First-principles data

Compound, System, Functional, Remark, Result
amorphous indium zinc oxide with an atomic In:Zn ratio of 2:1, "O atom (bonded to 2 In and 1 Zn; 2.86 Å from the defect) at two interstitial H from a split H2 (charge 0; as one H on metal and a hydroxyl; the metals nearest to either H are Zn at 1.6 Å, Zn at 1.7 Å, In at 2.6 Å, Zn at 2.6 Å and In at 2.6 Å)", HSE06 on r2SCAN geometries, such values missed their lab check; a learned potential made the glass, quadrupole coupling C_Q of ¹⁷O 5.43 MHz
"InGaZnO4 (amorphous, low density, 4.75 g/cm³)", "O atom (bonded to 1 Ga and 2 Zn; 3.96 Å from the defect) at interstitial H (charge -1; as a hydroxyl; nearest metals In at 2.5 Å, Zn at 2.7 Å, Zn at 2.7 Å, In at 3.6 Å and Ga at 3.6 Å)", LAK on r2SCAN geometries, "such values missed their lab check; a learned potential made the glass; metals trap two of the electrons, and in HSE06 such forms are almost never as stable as charge +1", quadrupole coupling C_Q of ¹⁷O 4.23 MHz
amorphous indium gallium oxide with an atomic In:Ga ratio of 1:2, "O atom (bonded to 1 In and 2 Ga; 2.79 Å from the defect) at interstitial H (charge -1; as H on metal; nearest metals Ga at 1.7 Å, In at 1.9 Å, Ga at 3.1 Å, Ga at 3.2 Å and In at 3.2 Å)", LAK on r2SCAN geometries, such values missed their lab check; a learned potential made the glass; usually not the lowest form at this charge; includes a lasting rearrangement of the glass, quadrupole coupling C_Q of ¹⁷O 5.26 MHz
a-InGaZnO (In:Ga:Zn = 1:3:2), "O atom (bonded to 1 In, 1 Ga and 1 Zn; 2.85 Å from the defect) at an O vacancy holding one H (charge +1; as H on metal; the missing O was bonded to 2 In and 1 Ga; nearest metals In at 1.9 Å, In at 2.1 Å, Ga at 2.8 Å, Zn at 3.3 Å and Ga at 3.4 Å)", r²SCAN, such values missed their lab check; a learned potential made the glass, quadrupole coupling C_Q of ¹⁷O 5.13 MHz; field-gradient asymmetry η 0.39
amorphous Ga-Zn oxide (Ga:Zn = 2:1), "O atom (of a hydroxyl; neighbours Ga at 1.85 Å (which has 4 O), Ga at 1.87 Å (4 O); H at 1.053 Å; 1.05 Å from the defect) at interstitial H (charge +1; as a hydroxyl; nearest metals Ga at 2.2 Å, Ga at 2.4 Å, Ga at 2.6 Å, Ga at 3.1 Å and Zn at 3.3 Å)", LAK on r2SCAN geometries, such values missed their lab check; a learned potential made the glass, quadrupole coupling C_Q of ¹⁷O 4.95 MHz; field-gradient asymmetry η 0.51
a-InGaZnO (In:Ga:Zn = 3:1:1), "O atom (bonded to 3 In; 3.69 Å from the defect) at an O vacancy holding one H (charge -1; as H on metal; the missing O was bonded to 2 In and 2 Zn; nearest metals Zn at 1.7 Å, In at 1.9 Å, Zn at 2.2 Å, In at 2.4 Å and Zn at 3.3 Å)", LAK on r2SCAN geometries, "such values missed their lab check; a learned potential made the glass; it may ionize in a larger cell; metals trap two of the electrons, and in HSE06 such forms are almost never as stable as charge +1", quadrupole coupling C_Q of ¹⁷O 4.56 MHz
a-InGaZnO (In:Ga:Zn = 1:4:1), "O atom (bonded to 3 Ga; 2.37 Å from the defect) at an O vacancy holding two H (charge +2; as one H on metal and a hydroxyl; the missing O was bonded to 1 In, 1 Ga and 2 Zn; nearest metals Zn at 1.9 Å, Zn at 2.0 Å, Ga at 2.2 Å, In at 2.4 Å and Ga at 3.5 Å)", HSE06 on r2SCAN geometries, such values missed their lab check; a learned potential made the glass; the structure isn't a minimum in HSE06, quadrupole coupling C_Q of ¹⁷O 6.33 MHz
a-InGaZnO (In:Ga:Zn = 3:2:1), "O atom (bonded to 2 In and 2 Ga at 1.86 to 2.37 Å), melt-quench model no. 8, without defects", LAK on r2SCAN geometries, "such values missed their lab check; a learned potential made the glass; the sign means little, as η is near 1", quadrupole coupling C_Q of ¹⁷O -2.97 MHz
a-InGaZnO (In:Ga:Zn = 5:1:3), "O atom (bonded to 4 In; 3.52 Å from the defect) at an O vacancy holding one H (charge -1; as H on metal; the missing O was bonded to 4 In; nearest metals In at 1.8 Å, In at 1.9 Å, In at 2.1 Å, In at 2.8 Å and Ga at 3.7 Å)", LAK on r2SCAN geometries, "such values missed their lab check; a learned potential made the glass; it may ionize in a larger cell; metals trap two of the electrons, and in HSE06 such forms are almost never as stable as charge +1", quadrupole coupling C_Q of ¹⁷O -3.22 MHz
amorphous Ga-Zn oxide (Ga:Zn = 5:1), "O atom (bonded to 2 Ga and 1 Zn at 1.85 to 2.06 Å), defect-free, quenched sample 5", LAK on r2SCAN geometries, such values missed their lab check; a learned potential made the glass, quadrupole coupling C_Q of ¹⁷O 5.68 MHz
a-InGaZnO (In:Ga:Zn = 1:2:1), "O atom (bonded to 2 In, 1 Ga and 1 Zn; to 2 In and 1 Ga without the defect; 3.59 Å from the defect) at an O vacancy holding two H (charge +2; as one H on metal and a hydroxyl; the missing O was bonded to 2 Ga and 1 Zn; nearest metals Ga at 1.7 Å, Zn at 2.1 Å, Ga at 2.9 Å, Ga at 3.1 Å and Zn at 3.3 Å)", LAK on r2SCAN geometries, such values missed their lab check; a learned potential made the glass; includes a lasting rearrangement of the glass, quadrupole coupling C_Q of ¹⁷O 2.37 MHz
amorphous Ga2O3, "O atom (bonded to 3 Ga; 2.69 Å from the defect) at an O vacancy holding two H (charge 0; as two H on metals; the missing O was bonded to 3 Ga; nearest metals Ga at 1.6 Å, Ga at 2.0 Å, Ga at 2.1 Å, Ga at 3.0 Å and Ga at 3.6 Å)", r²SCAN, such values missed their lab check; a learned potential made the glass, quadrupole coupling C_Q of ¹⁷O 4.71 MHz; field-gradient asymmetry η 0.40
amorphous indium gallium oxide with an atomic In:Ga ratio of 1:5, "O atom (bonded to 3 Ga; 3.91 Å from the defect) at an O vacancy holding one H (charge +1; as H on metal; the missing O was bonded to 3 Ga; nearest metals Ga at 1.9 Å, Ga at 2.2 Å, Ga at 2.5 Å, Ga at 3.4 Å and Ga at 3.4 Å)", HSE06 on r2SCAN geometries, such values missed their lab check; a learned potential made the glass; includes a lasting rearrangement of the glass, quadrupole coupling C_Q of ¹⁷O 6.28 MHz
amorphous indium zinc oxide with an atomic In:Zn ratio of 1:3, "O atom (bonded to 1 In and 2 Zn; 3.90 Å from the defect) at interstitial H (charge -1; as a hydroxyl; nearest metals Zn at 2.4 Å, Zn at 2.4 Å, Zn at 2.7 Å, Zn at 2.8 Å and Zn at 2.9 Å)", r²SCAN, "such values missed their lab check; a learned potential made the glass; it may ionize in a larger cell; metals trap two of the electrons, and in HSE06 such forms are almost never as stable as charge +1; includes a lasting rearrangement of the glass", quadrupole coupling C_Q of ¹⁷O 4.50 MHz; field-gradient asymmetry η 0.23
amorphous In-Ga-Zn oxide (In:Ga:Zn = 4:1:1), "O atom (bonded to 3 In; 2.76 Å from the defect) at an O vacancy (charge +2; the missing O was bonded to 4 In; nearest metals In at 2.2 Å, In at 2.4 Å, In at 2.5 Å, In at 2.7 Å and In at 3.6 Å)", r²SCAN, such values missed their lab check; a learned potential made the glass, quadrupole coupling C_Q of ¹⁷O 3.94 MHz; field-gradient asymmetry η 0.37
amorphous gallium zinc oxide with an atomic Ga:Zn ratio of 1:5, "O atom (bonded to 1 Ga and 2 Zn; 2.96 Å from the defect) at an O vacancy holding one H (charge +1; as H on metal; the missing O was bonded to 1 Ga and 3 Zn; nearest metals Ga at 1.7 Å, Zn at 2.0 Å, Zn at 2.3 Å, Zn at 2.4 Å and Zn at 3.4 Å)", LAK on r2SCAN geometries, such values missed their lab check; a learned potential made the glass, quadrupole coupling C_Q of ¹⁷O 3.68 MHz
amorphous indium zinc oxide with an atomic In:Zn ratio of 1:5, "O atom (bonded to 1 In and 3 Zn; 3.47 Å from the defect) at an O vacancy (charge +2; the missing O was bonded to 3 In and 1 Zn; nearest metals In at 2.3 Å, In at 2.4 Å, In at 2.7 Å, Zn at 2.8 Å and Zn at 3.2 Å)", LAK on r2SCAN geometries, such values missed their lab check; a learned potential made the glass, quadrupole coupling C_Q of ¹⁷O -2.53 MHz
a-InGaZnO (In:Ga:Zn = 1:1:4), "O atom (bonded to 1 In, 1 Ga and 1 Zn; 2.97 Å from the defect) at an O vacancy (charge +2; the missing O was bonded to 1 In, 1 Ga and 2 Zn; nearest metals Zn at 2.6 Å, In at 2.6 Å, Ga at 2.7 Å, Zn at 2.8 Å and Ga at 3.2 Å)", LAK on r2SCAN geometries, such values missed their lab check; a learned potential made the glass, quadrupole coupling C_Q of ¹⁷O 4.18 MHz
a-InGaZnO (In:Ga:Zn = 1:1:2), "O atom (bonded to 3 In and 1 Zn; 3.74 Å from the defect) at interstitial H (charge -1; as a hydroxyl; nearest metals Ga at 2.3 Å, Ga at 2.4 Å, In at 2.8 Å, In at 2.8 Å and Zn at 2.9 Å)", r²SCAN, "such values missed their lab check; a learned potential made the glass; it may ionize in a larger cell; metals trap two of the electrons, and in HSE06 such forms are almost never as stable as charge +1; includes a lasting rearrangement of the glass; the sign means little, as η is near 1", quadrupole coupling C_Q of ¹⁷O -2.46 MHz; field-gradient asymmetry η 0.94
amorphous In-Ga-Zn oxide (In:Ga:Zn = 2:1:1), "O atom (bonded to 1 In, 1 Ga and 1 Zn; 2.80 Å from the defect) at an O vacancy holding one H (charge +1; as H on metal; the missing O was bonded to 1 In and 2 Ga; nearest metals Ga at 1.7 Å, Ga at 2.2 Å, In at 2.3 Å, In at 3.0 Å and Zn at 3.4 Å)", HSE06 on r2SCAN geometries, such values missed their lab check; a learned potential made the glass, quadrupole coupling C_Q of ¹⁷O 4.81 MHz
amorphous indium gallium oxide with an atomic In:Ga ratio of 3:1, "O atom (bonded to 3 In and 1 Ga; 3.46 Å from the defect) at interstitial H (charge -1; as a hydroxyl; nearest metals In at 2.5 Å, In at 2.6 Å, In at 2.8 Å, In at 3.0 Å and In at 3.3 Å)", r²SCAN, "such values missed their lab check; a learned potential made the glass; it may ionize in a larger cell; metals trap two of the electrons, and in HSE06 such forms are almost never as stable as charge +1", quadrupole coupling C_Q of ¹⁷O 1.81 MHz; field-gradient asymmetry η 0.68
a-InGaZnO (In:Ga:Zn = 2:1:2), "O atom (bonded to 2 In and 2 Zn; 3.07 Å from the defect) at an O vacancy with one H 3.5 Å away (charge -1; as H on metal; the missing O was bonded to 1 In, 1 Ga and 1 Zn; the metals nearest to the vacant site are Zn at 1.7 Å, In at 1.9 Å, In at 2.4 Å, Zn at 3.3 Å and In at 3.4 Å)", HSE06 on r2SCAN geometries, "such values missed their lab check; a learned potential made the glass; it may ionize in a larger cell; metals trap two of the electrons, and in HSE06 such forms are almost never as stable as charge +1", quadrupole coupling C_Q of ¹⁷O -1.96 MHz
amorphous indium zinc oxide with an atomic In:Zn ratio of 5:1, "O atom (bonded to 4 In at 2.07 to 2.23 Å), melt-quench model no. 3, without defects", LAK on r2SCAN geometries, "such values missed their lab check; a learned potential made the glass; the sign means little, as η is near 1", quadrupole coupling C_Q of ¹⁷O -1.42 MHz
amorphous gallium zinc oxide with an atomic Ga:Zn ratio of 1:1, "O atom (bonded to 2 Ga and 1 Zn; 2.87 Å from the defect) at interstitial H (charge -1; as H on metal; nearest metals Zn at 1.6 Å, Zn at 1.7 Å, Ga at 3.2 Å, Ga at 3.2 Å and Ga at 3.5 Å)", LAK on r2SCAN geometries, such values missed their lab check; a learned potential made the glass; usually not the lowest form at this charge; includes a lasting rearrangement of the glass, quadrupole coupling C_Q of ¹⁷O 4.80 MHz
a-InGaZnO (In:Ga:Zn = 2:3:1), "O atom (bonded to 1 In and 2 Ga; 3.21 Å from the defect) at an O vacancy (charge +2; the missing O was bonded to 2 Ga and 1 Zn; nearest metals Ga at 2.0 Å, Zn at 2.1 Å, Zn at 2.7 Å, Ga at 3.2 Å and Ga at 3.2 Å)", HSE06 on r2SCAN geometries, such values missed their lab check; a learned potential made the glass; includes a lasting rearrangement of the glass, quadrupole coupling C_Q of ¹⁷O 6.00 MHz
a-InGaZnO (In:Ga:Zn = 3:1:2), "O atom (bonded to 2 In, 1 Ga and 1 Zn; 3.22 Å from the defect) at an O vacancy holding two H (charge +2; as one H on metal and a hydroxyl; the missing O was bonded to 4 In; nearest metals In at 2.1 Å, In at 2.3 Å, In at 2.3 Å, In at 2.6 Å and Ga at 3.5 Å)", r²SCAN, such values missed their lab check; a learned potential made the glass, quadrupole coupling C_Q of ¹⁷O -2.81 MHz; field-gradient asymmetry η 0.88
amorphous In-Ga-Zn oxide (In:Ga:Zn = 10:1:1), "O atom (bonded to 3 In; 2.96 Å from the defect) at an O vacancy holding one H (charge +1; as H on metal; the missing O was bonded to 4 In; nearest metals In at 2.1 Å, In at 2.1 Å, In at 2.5 Å, In at 2.9 Å and Zn at 3.7 Å)", r²SCAN, such values missed their lab check; a learned potential made the glass, quadrupole coupling C_Q of ¹⁷O 4.89 MHz; field-gradient asymmetry η 0.71
a-InGaZnO (In:Ga:Zn = 1:3:6), "O atom (neighbours Ga at 1.85 Å (which has 4 O), Zn at 2.01 Å (3 O), Zn at 2.07 Å (5 O), Ga at 2.13 Å (5 O); 2.76 Å from the defect) at an O vacancy (charge 0; the missing O was bonded to 1 Ga and 3 Zn; nearest metals Zn at 1.7 Å, Zn at 1.7 Å, Zn at 1.9 Å, Ga at 2.1 Å and Ga at 3.3 Å)", HSE06 on r2SCAN geometries, such values missed their lab check; a learned potential made the glass, quadrupole coupling C_Q of ¹⁷O -2.90 MHz; field-gradient asymmetry η 0.43
amorphous In-Ga-Zn oxide (In:Ga:Zn = 2:1:3), "O atom (bonded to 2 In and 2 Zn; 3.34 Å from the defect) at an O vacancy holding two H (charge +2; as one H on metal and a hydroxyl; the missing O was bonded to 4 In; nearest metals In at 2.2 Å, In at 2.2 Å, In at 2.5 Å, Zn at 3.0 Å and In at 3.1 Å)", LAK on r2SCAN geometries, such values missed their lab check; a learned potential made the glass; includes a lasting rearrangement of the glass, quadrupole coupling C_Q of ¹⁷O 3.38 MHz
amorphous In-Ga-Zn oxide (In:Ga:Zn = 5:1:6), "O atom (bonded to 1 In and 3 Zn; 3.55 Å from the defect) at an O vacancy (charge 0; the missing O was bonded to 3 In and 1 Zn; nearest metals Zn at 1.6 Å, In at 2.1 Å, In at 2.3 Å, In at 2.8 Å and In at 2.9 Å)", HSE06 on r2SCAN geometries, such values missed their lab check; a learned potential made the glass, quadrupole coupling C_Q of ¹⁷O -1.87 MHz
amorphous In-Zn oxide (In:Zn = 1:2), "O atom (bonded to 4 Zn at 1.91 to 1.97 Å), defect-free, quenched sample 3", r2SCAN with semicore states, such values missed their lab check; a learned potential made the glass, quadrupole coupling C_Q of ¹⁷O -1.76 MHz
amorphous In2O3, "O atom (bonded to 3 In; 2.72 Å from the defect) at an O vacancy holding two H (charge 0; as two H on metals; the missing O was bonded to 4 In; nearest metals In at 2.0 Å, In at 2.2 Å, In at 2.3 Å, In at 2.4 Å and In at 3.3 Å)", r²SCAN, such values missed their lab check; a learned potential made the glass, quadrupole coupling C_Q of ¹⁷O 5.39 MHz; field-gradient asymmetry η 0.39